Simulation summary

reaction Rh(CH2CHCHCH2)(Cp)* → Rh(Cp)* + CH2CHCHCH2* on Rh(211) precovered with 7.9 NH per nm², 1.78 nm² surface supercell
functional: rev-vdW-DF2
r(Rh···C) of the scissile bond in the transition structure: 2.83 angstrom
rigid-slab imaginary frequency at the first-order saddle point, given as a positive number: 108 cm^-1
net Bader charge on the adsorbate in the activated complex: -0.40 e
ZPE difference between transition state and initial state: -0.12 eV